crystal; space group; functional; ΔE_mix vs. P3121 SiO2 and P3121 GeO2 [meV/atom]
Si2GeO6; C2, No. 5; MACE-MPA-0 (machine-learned potential); 8.070